First-principles data

compound	symmetry	system	measured	method	remark	result
CuAsTe2	Cc	-	-	r2SCAN+rVV10	-	calculated density 5.92 g/cm^3; cohesive energy per atom 2.99 eV/atom
triclinic Mg$_5$ZrTa$_2$N$_8$	P1	-	-	DFT-HSE06	-	computed bandgap 2.3 eV
rhombohedral Ti$_2$Be$_{17}$	R$\bar{3}$m	-	-	DFT-r2SCAN	-	formation energy -0.2 eV/atom
orthorhombic LiGaWMo$_2$O$_8$	Cmc2$_1$	-	-	Meep, on r2SCAN with the gap of HSE06	-	zone efficiency of a planar lens at 633 nm 70 %
hexagonal Au$_3$Si$_4$P$_4$H	P6$_3$mc	-	-	DFT-r2SCAN	-	calculated density 5.65 g/cm^3; cohesive energy per atom 3.92 eV/atom
Ni4H3	Cmmm	(021) surface	-	DFT-r2SCAN	-	surface energy per unit area 1.5 J/m^2
MgCuSi	P63/mmc	-	-	DFT-r2SCAN	-	G-modulus 44 GPa; modulus of elasticity 113 GPa
monoclinic Li$_5$Ni$_4$GaTi$_2$O$_{12}$	C2	-	-	DFT-r2SCAN	-	incompressibility 159 GPa
orthorhombic K$_3$InSb$_2$	Ibam	temperature: 300	-	Boltzmann equation in r2SCAN+rVV10	-	Tr(κ$_L$)/3 at room temperature from DFT (r2SCAN) and the Boltzmann transport equation 0.64 W/(m K); lattice contribution to the thermal conductivity along the least conducting axis at room temperature, calculated by solving the BTE with the r²SCAN functional 0.50 W/(m K); lattice thermal conductivity anisotropy ratio κ$_{max}$/κ$_{min}$ at room temperature (BTE, r2SCAN) 1.44; mean relative phonon linewidth at room temperature (dispersion-corrected r2SCAN) 4.4 %; wave-like tunneling fraction of the lattice thermal conductivity at room temperature from r2SCAN with van der Waals corrections 20 %
trigonal InAl$_2$F$_9$	P321	-	-	Boltzmann equation in r2SCAN	-	Wigner coherence term as a fraction of the total lattice thermal conductivity at room temperature (r2SCAN, Boltzmann transport) 12.22 %; lattice thermal conductivity anisotropy ratio κ$_{max}$/κ$_{min}$ at room temperature (BTE, r2SCAN) 1.58; lattice contribution to the thermal conductivity along the least conducting axis at room temperature, calculated by solving the BTE with the r²SCAN functional 3.28 W/(m K); mean relative spectral width of the phonon modes at room temperature from Boltzmann transport theory at the r²SCAN level 2.51 %; lattice thermal conductivity (κ$_{xx}$ + κ$_{yy}$ + κ$_{zz}$)/3 at room temperature in r2SCAN 3.9 W/(m K)
normal spinel CoGa$_2$O$_4$	-	temperature: 300	thermal conductivity 13.4 W/(m K) (spinel, single crystal, 298 K)	DFT-HSE06	without scattering by spins	κ$_L$ along the highest-κ$_L$ direction (BTE, HSE06, 300 K) 24.45 W/(m K); isotopically pure mean κ$_L$ at room temperature (HSE06, BTE) 24.59 W/(m K); κ$_L$ along a at room temperature (HSE06, BTE) 24.45 W/(m K); lattice thermal conductivity along the b axis at room temperature from the Boltzmann transport equation with HSE06 24.45 W/(m K); BTE-predicted c-direction phonon thermal conductivity κ$_{ph}$ at room temperature in HSE06 24.45 W/(m K)
hexagonal TcC	P$\bar{6}$m2	-	-	DFT-r2SCAN	-	total magnetic moment per atom 0.0 Bohr magnetons per atom
monoclinic Sc$_3$Zr$_3$TaN$_8$	C2/m	-	-	DFT-r2SCAN	-	photon-energy span of the optically clear window above the lowest-lying plasmon mode 1.02 eV; energy width of the hyperbolic regime 0.15 eV; CIELAB chroma 23; lightness index L* 45; a* (+ red, − green) -1; b* color value (+ yellow, − blue) -23
triclinic Ca$_3$As$_2$O$_6$	P$\bar{1}$	-	-	Boltzmann equation in r2SCAN	-	Wigner coherence term as a fraction of the total lattice thermal conductivity at room temperature (r2SCAN, Boltzmann transport) 26.54 %; lattice thermal conductivity anisotropy ratio κ$_{max}$/κ$_{min}$ at room temperature (BTE, r2SCAN) 1.50; lattice contribution to the thermal conductivity along the least conducting axis at room temperature, calculated by solving the BTE with the r²SCAN functional 1.49 W/(m K); mean relative phonon linewidth at room temperature (r2SCAN) 3.1 %; Tr(κ$_L$)/3 at room temperature from DFT (r2SCAN) and the Boltzmann transport equation 1.91 W/(m K)
Nb3C	Pmmn	(100) surface	-	DFT-r2SCAN	-	surface energy per unit area 2.5 J/m^2
tetragonal Y$_5$SnS$_4$	I4/m	-	-	r2SCAN+rVV10	-	total magnetic moment per atom 0.0 Bohr magnetons per atom
cubic Y$_3$Ag$_3$Sb$_4$	I$\bar{4}$3d	-	-	DFT-HSE06	-	computed bandgap 0.9 eV
rhombohedral Sc$_2$B$_2$C	R$\bar{3}$m	(20$\bar{2}$5) face	-	DFT-r2SCAN	-	surface energy per unit area 2.2 J/m^2
Tl3AsS3	R3m	-	-	DFT-HSE06	-	computed bandgap 1.5 eV
hexagonal RhIn$_3$	P6$_3$/mmc	-	-	DFT-PBEsol	-	total magnetic moment per atom 0.0 Bohr magnetons per atom
hexagonal Li$_2$Ag	P6/mmm	(21$\bar{3}$0) face	-	DFT-PBEsol	-	surface energy per unit area 0.7 J/m^2
orthorhombic Lu$_3$Se$_2$S$_2$	Cmmm	-	-	r2SCAN+rVV10	-	plasma frequency along the a axis 3.41 eV; intraband plasma frequency for b-axis polarisation 4.18 eV; plasma frequency ω$_p$ along c 4.30 eV; largest principal value of the plasma frequency tensor 4.30 eV
Nb4SiC3	P63/mmc	spin-orbit: if heavy	-	r2SCAN with the coupling to phonons	-	Sommerfeld constant from r2SCAN with any spin-orbit coupling correction included 14.46 mJ/(mol K²)
rhombohedral Na$_6$Tl(N$_3$)$_7$	R$\bar{3}$	-	-	DFT-HSE06	-	computed bandgap 4.8 eV